DFT results

Calculations on a (110) slab of MgSc3Pd2 (P4/mmm, tetragonal) (11.9 Å film) with r²SCAN+D3(BJ)-ATM yield an electron work function of 3.66 eV.
With HSE, we obtain for a (110) slab of TiIrCoSi (F-43m, cubic) (10.4 Å film) (remark: not the ground state; doubtful: this k-mesh is coarse for a metal) an electron work function of 4.59 eV.
Calculations on the (100) surface of Ti4MoIr3 (I4/mmm) (4.4 Å film) with HSE yield an electron work function of 4.32 eV.
With HSE, we obtain for P incorporated on the Te sublattice (site 2 of 3) in a sheet of Hf2TaS3Te3 (1 in 9) an electron work function of 4.81 eV.
With r²SCAN, we obtain for a (11-20) slab of Fe2CoNi4 (R3m, rhombohedral) (3.7 Å film) an electron work function of 4.10 eV.
With rVV10, we obtain for a freestanding sheet of WOF3 (Cmcm, orthorhombic) (1 layer) an electron work function of 5.83 eV.
With N12, we obtain for a (001) slab of NbVSi (Pnma, orthorhombic) (3.9 Å film) an electron work function of 4.09 eV.
Calculations on a (100) film of ZrAuCu (about 8 Å thick, with Ti for the outermost Au) with HSE (remark: doubtful) yield an electron work function of 3.59 eV.
With r²SCAN, we obtain for the (101) surface of Ba3Cu2O6 (I4/mmm) (11.5 Å film) an electron work function of 4.58 eV.
Calculations on a (101) slab of CaTaIr (P4/nmm, tetragonal) (7.5 Å film) with vdW-DF-C09 yield an electron work function of 3.18 eV.
Calculations on a (010) slab of ScTi2N2 (Immm, orthorhombic) (10.3 Å film) with r²SCAN yield an electron work function of 3.01 eV.
Calculations on a (110) slab of La2AsSb (P4/mmm, tetragonal) (15.7 Å film) with r²SCAN+D3(BJ)-ATM yield an electron work function of 3.93 eV.
Calculations on a (100) slab of Nb2Se (about 14 Å thick) with optB88-vdW yield an electron work function of 3.80 eV.
With HSEsol, we obtain for the (110) surface of Pd2Ag2Al (I4/mmm) (4.1 Å film) an electron work function of 4.60 eV.
With GGA-PBEsol, we obtain for a (11-20) slab of FrCrSe2 (R-3m, rhombohedral) (3.9 Å film) an electron work function of 3.03 eV.
Calculations on a (110) slab of Co3AlSi5 (C2/c, monoclinic) (9.7 Å film) with r²SCAN+rVV10 yield an electron work function of 4.79 eV.